When AgZn2AlSe4 (I-42m) is calculated with Boltzmann equation in r²SCAN+rVV10, the relative coherence contribution to the lattice thermal conductivity at room temperature (BTE, r2SCAN) is 4.00 %, the max/min LTC anisotropy at room temperature (DFT-r2SCAN + BTE) is 1.17, the κ_lat along the lowest-conductivity axis (T = 300 K, BTE, r²SCAN) is 2.70 W/m·K, the average frequency-normalised phonon linewidth at room temperature (Boltzmann transport, r2SCAN) is 2.00 % and the average lattice thermal conductivity at room temperature from the Boltzmann transport equation with r2SCAN is 3.00 W/m·K.
We ran Boltzmann equation in r²SCAN+rVV10 on BiGa₂Sb (I4̄2d) and found that its relative coherence contribution to the lattice thermal conductivity at room temperature (BTE, r2SCAN) is 0.69 % and its average frequency-normalised phonon linewidth at room temperature (Boltzmann transport, r2SCAN) is 0.42 %.
When magnesium germanium diphosphide (I4̄2d) is calculated with Boltzmann equation in r²SCAN+rVV10, the relative coherence contribution to the lattice thermal conductivity at room temperature (BTE, r2SCAN) is 0.95 %, the max/min LTC anisotropy at room temperature (DFT-r2SCAN + BTE) is 1.14, the κ_lat along the lowest-conductivity axis (T = 300 K, BTE, r²SCAN) is 21.69 W/m·K, the average frequency-normalised phonon linewidth at room temperature (Boltzmann transport, r2SCAN) is 0.70 % and the mean phonon thermal conductivity κph at room temperature calculated using r2SCAN with van der Waals corrections is 22.7 W/m·K.
When BeZn₃Te₄ (P4̄3m) is calculated with Boltzmann equation in r²SCAN, the relative coherence contribution to the lattice thermal conductivity at room temperature (BTE, r2SCAN) is 0.87 %, the max/min LTC anisotropy at room temperature (DFT-r2SCAN + BTE) is 1.00, the κ_lat along the lowest-conductivity axis (T = 300 K, BTE, r²SCAN) is 15.30 W/m·K, the average frequency-normalised phonon linewidth at room temperature (Boltzmann transport, r2SCAN) is 0.66 % and the lattice thermal conductivity (κxx + κyy + κzz)/3 at room temperature in r2SCAN is 15.3 W/m·K.
We ran Boltzmann equation in r²SCAN+rVV10 on TlSe-type thallium indium sulfide and found that its relative coherence contribution to the lattice thermal conductivity at room temperature (BTE, r2SCAN) is 12.93 %, its max/min LTC anisotropy at room temperature (DFT-r2SCAN + BTE) is 5.05, its κ_lat along the lowest-conductivity axis (T = 300 K, BTE, r²SCAN) is 0.41 W/m·K, its average frequency-normalised phonon linewidth at room temperature (Boltzmann transport, r2SCAN) is 7.50 %, its average lattice thermal conductivity at room temperature from the Boltzmann transport equation with r2SCAN is 0.96 W/m·K and its orientationally averaged lattice contribution to the thermal conductivity for a crystallite size of 20 nm at room temperature (vdW-corrected r2SCAN) is 0.786 W/m·K.
We ran Boltzmann equation in r²SCAN on ScAuS₂ (R3̄m) and found that its relative coherence contribution to the lattice thermal conductivity at room temperature (BTE, r2SCAN) is 1.34 %, its max/min LTC anisotropy at room temperature (DFT-r2SCAN + BTE) is 1.39, its κ_lat along the lowest-conductivity axis (T = 300 K, BTE, r²SCAN) is 6.86 W/m·K, its average frequency-normalised phonon linewidth at room temperature (Boltzmann transport, r2SCAN) is 1.79 %, its average lattice thermal conductivity at room temperature from the Boltzmann transport equation with r2SCAN is 7.76 W/m·K and its r2SCAN orientationally averaged lattice thermal conductivity κ_lat for 50 nm grains at room temperature is 4.3 W/m·K.
We ran Boltzmann equation in r²SCAN on ZnCa₂N₂ (I4/mmm) and found that its relative coherence contribution to the lattice thermal conductivity at room temperature (BTE, r2SCAN) is 1.72 %, its max/min LTC anisotropy at room temperature (DFT-r2SCAN + BTE) is 1.40, its κ_lat along the lowest-conductivity axis (T = 300 K, BTE, r²SCAN) is 10.66 W/m·K, its average frequency-normalised phonon linewidth at room temperature (Boltzmann transport, r2SCAN) is 1.44 % and its lattice thermal conductivity (κxx + κyy + κzz)/3 at room temperature in r2SCAN is 12.1 W/m·K.
We ran Boltzmann equation in r²SCAN on barium tellurate (P2₁/c) and found that its relative coherence contribution to the lattice thermal conductivity at room temperature (BTE, r2SCAN) is 8.36 %, its max/min LTC anisotropy at room temperature (DFT-r2SCAN + BTE) is 1.90, its κ_lat along the lowest-conductivity axis (T = 300 K, r²SCAN) is 1.41 W/m·K, its average frequency-normalised phonon linewidth at room temperature (Boltzmann transport, r2SCAN) is 1.78 % and its average lattice thermal conductivity at room temperature from the Boltzmann transport equation with r2SCAN is 2.12 W/m·K.
We ran Boltzmann equation in r²SCAN on Hf₃GeO₈ (P4̄3m) and found that its relative coherence contribution to the lattice thermal conductivity at room temperature (BTE, r2SCAN) is 5.81 %, its max/min LTC anisotropy at room temperature (DFT-r2SCAN + BTE) is 1.00, its κ_lat along the lowest-conductivity axis (T = 300 K, r²SCAN) is 6.83 W/m·K, its average frequency-normalised phonon linewidth at room temperature (Boltzmann transport, r2SCAN) is 2.16 % and its average lattice thermal conductivity at room temperature from the Boltzmann transport equation with r2SCAN is 6.83 W/m·K.
When CuAl3As2Se2 (P-4m2) is calculated with Boltzmann equation in r²SCAN, the relative coherence contribution to the lattice thermal conductivity at room temperature (BTE, r2SCAN) is 0.77 %, the max/min LTC anisotropy at room temperature (DFT-r2SCAN + BTE) is 2.11, the κ_lat along the lowest-conductivity axis (T = 300 K, BTE, r²SCAN) is 5.92 W/m·K, the r2SCAN average phonon linewidth-to-frequency ratio at room temperature is 1.1 % and the average lattice thermal conductivity at room temperature from the Boltzmann transport equation with r2SCAN is 10.29 W/m·K.
We ran Boltzmann equation in r²SCAN on RhBO3 (R-3c) and found that its relative coherence contribution to the lattice thermal conductivity at room temperature (BTE, r2SCAN) is 1.00 %, its max/min LTC anisotropy at room temperature (DFT-r2SCAN + BTE) is 1.13, its κ_lat along the lowest-conductivity axis (T = 300 K, BTE, r²SCAN) is 58.21 W/m·K, its average frequency-normalised phonon linewidth at room temperature (Boltzmann transport, r2SCAN) is 0.60 % and its lattice thermal conductivity (κxx + κyy + κzz)/3 at room temperature in r2SCAN is 63.1 W/m·K.
We ran Boltzmann equation in r²SCAN on AlGaMgTe₄ (I4̄) and found that its relative coherence contribution to the lattice thermal conductivity at room temperature (BTE, r2SCAN) is 0.79 %, its max/min LTC anisotropy at room temperature (DFT-r2SCAN + BTE) is 1.36, its κ_lat along the lowest-conductivity axis (T = 300 K, BTE, r²SCAN) is 4.58 W/m·K, its r2SCAN average phonon linewidth-to-frequency ratio at room temperature is 0.9 % and its average lattice thermal conductivity at room temperature from the Boltzmann transport equation with r2SCAN is 5.12 W/m·K.
We ran Boltzmann equation in r²SCAN on half-Heusler SnPtTi and found that its relative coherence contribution to the lattice thermal conductivity at room temperature (BTE, r2SCAN) is 0.44 %, its max/min LTC anisotropy at room temperature (DFT-r2SCAN + BTE) is 1.00, its κ_lat along the lowest-conductivity axis (T = 300 K, BTE, r²SCAN) is 18.56 W/m·K, its average frequency-normalised phonon linewidth at room temperature (Boltzmann transport, r2SCAN) is 0.55 %, its average lattice thermal conductivity at room temperature from the Boltzmann transport equation with r2SCAN is 18.56 W/m·K and its r2SCAN orientationally averaged lattice thermal conductivity κ_lat for 20 nm grains at room temperature is 3.88 W/m·K.
When palladium(II) selenate (C2/c) is calculated with Boltzmann equation in r²SCAN, the relative coherence contribution to the lattice thermal conductivity at room temperature (BTE, r2SCAN) is 6.17 %, the max/min LTC anisotropy at room temperature (DFT-r2SCAN + BTE) is 3.78, the κ_lat along the lowest-conductivity axis (T = 300 K, r²SCAN) is 1.99 W/m·K, the average frequency-normalised phonon linewidth at room temperature (Boltzmann transport, r2SCAN) is 2.73 % and the average lattice thermal conductivity at room temperature from the Boltzmann transport equation with r2SCAN is 4.96 W/m·K.
We ran Boltzmann equation in r²SCAN on LiCaAl3N4 (I41/a) and found that its relative coherence contribution to the lattice thermal conductivity at room temperature (BTE, r2SCAN) is 24.29 %, its max/min LTC anisotropy at room temperature (DFT-r2SCAN + BTE) is 1.38, its κ_lat along the lowest-conductivity axis (T = 300 K, BTE, r²SCAN) is 3.58 W/m·K, its average frequency-normalised phonon linewidth at room temperature (Boltzmann transport, r2SCAN) is 1.64 % and its lattice thermal conductivity (κxx + κyy + κzz)/3 at room temperature in r2SCAN is 4.04 W/m·K.
We ran Boltzmann equation in r²SCAN+rVV10 on CaMgGeO4 (Pnma) and found that its relative coherence contribution to the lattice thermal conductivity at room temperature (BTE, r2SCAN) is 4.96 %, its max/min LTC anisotropy at room temperature (DFT-r2SCAN + BTE) is 1.54, its κ_lat along the lowest-conductivity axis (T = 300 K, BTE, r²SCAN) is 5.66 W/m·K, its average frequency-normalised phonon linewidth at room temperature (Boltzmann transport, r2SCAN) is 1.51 % and its average lattice thermal conductivity at room temperature from the Boltzmann transport equation with r2SCAN is 7.49 W/m·K.
When Zn₃CdO₄ (P4̄3m) is calculated with Boltzmann equation in r²SCAN+rVV10, the relative coherence contribution to the lattice thermal conductivity at room temperature (BTE, r2SCAN) is 1.77 %, the max/min LTC anisotropy at room temperature (DFT-r2SCAN + BTE) is 1.00, the κ_lat along the lowest-conductivity axis (T = 300 K, BTE, r²SCAN) is 15.84 W/m·K, the average frequency-normalised phonon linewidth at room temperature (Boltzmann transport, r2SCAN) is 0.94 % and the average lattice thermal conductivity at room temperature from the Boltzmann transport equation with r2SCAN is 15.84 W/m·K.
When Ga₂Ag₂TeSe₃ (C2) is calculated with Boltzmann equation in r²SCAN+rVV10, the relative coherence contribution to the lattice thermal conductivity at room temperature (BTE, r2SCAN) is 18.86 %, the max/min LTC anisotropy at room temperature (DFT-r2SCAN + BTE) is 1.17, the κ_lat along the lowest-conductivity axis (T = 300 K, BTE, r²SCAN) is 0.61 W/m·K, the average frequency-normalised phonon linewidth at room temperature (Boltzmann transport, r2SCAN) is 5.38 % and the average lattice thermal conductivity at room temperature from the Boltzmann transport equation with r2SCAN is 0.64 W/m·K.
When Zn₂CdMgS₄ (I4̄2m) is calculated with Boltzmann equation in r²SCAN+rVV10, the relative coherence contribution to the lattice thermal conductivity at room temperature (BTE, r2SCAN) is 1.08 %, the maximum-to-minimum directional phonon thermal conductivity ratio at room temperature from vdW-corrected r²SCAN is 1.17, the lowest directional κL at room temperature (r2SCAN+vdW) is 9.66 W/m·K, the average frequency-normalised phonon broadening at room temperature from r2SCAN including dispersion interactions is 1.3 % and the average lattice thermal conductivity at room temperature from the Boltzmann transport equation with r2SCAN is 10.76 W/m·K.
We ran Boltzmann equation in r²SCAN on AlGeO₃ (P3̄1m) and found that its relative coherence contribution to the lattice thermal conductivity at room temperature (BTE, r2SCAN) is 1.26 %, its max/min LTC anisotropy at room temperature (DFT-r2SCAN + BTE) is 1.53, its κ_lat along the lowest-conductivity axis (T = 300 K, BTE, r²SCAN) is 33.17 W/m·K, its r2SCAN average phonon linewidth-to-frequency ratio at room temperature is 0.6 % and its average lattice thermal conductivity at room temperature from the Boltzmann transport equation with r2SCAN is 44.82 W/m·K.
We ran Boltzmann equation in r²SCAN+rVV10 on In₂SbAs (I4̄2d) and found that its relative coherence contribution to the lattice thermal conductivity at room temperature (BTE, r2SCAN) is 1.21 % and its average frequency-normalised phonon linewidth at room temperature (Boltzmann transport, r2SCAN) is 1.24 %.
We ran Boltzmann equation in r²SCAN on GaYBa₂Te₅ (Cmc2₁) and found that its relative coherence contribution to the lattice thermal conductivity at room temperature (BTE, r2SCAN) is 8.65 %, its max/min LTC anisotropy at room temperature (DFT-r2SCAN + BTE) is 4.38, its κ_lat along the lowest-conductivity axis (T = 300 K, BTE, r²SCAN) is 0.51 W/m·K, its r2SCAN average phonon linewidth-to-frequency ratio at room temperature is 1.8 % and its lattice thermal conductivity (κxx + κyy + κzz)/3 at room temperature in r2SCAN is 1.17 W/m·K.
When trizinc divanadate (Cmce) is calculated with Boltzmann equation in r²SCAN, the relative coherence contribution to the lattice thermal conductivity at room temperature (BTE, r2SCAN) is 16.72 %, the max/min LTC anisotropy at room temperature (DFT-r2SCAN + BTE) is 1.26, the κ_lat along the lowest-conductivity axis (T = 300 K, r²SCAN) is 3.05 W/m·K, the average frequency-normalised phonon linewidth at room temperature (Boltzmann transport, r2SCAN) is 3.87 % and the average lattice thermal conductivity at room temperature from the Boltzmann transport equation with r2SCAN is 3.32 W/m·K.
We ran Boltzmann equation in r²SCAN on zinc telluride and found that its relative coherence contribution to the lattice thermal conductivity at room temperature (BTE, r2SCAN) is 1.00 %, its max/min LTC anisotropy at room temperature (DFT-r2SCAN + BTE) is 1.00, its κ_lat along the lowest-conductivity axis (T = 300 K, BTE, r²SCAN) is 18.97 W/m·K, its average frequency-normalised phonon linewidth at room temperature (Boltzmann transport, r2SCAN) is 1.00 % and its lattice thermal conductivity (κxx + κyy + κzz)/3 at room temperature in r2SCAN is 19.0 W/m·K. Experiment gives it a thermal conductivity of 0.18 W/(cm K), or 18 W/(m K) (cubic, 300 K).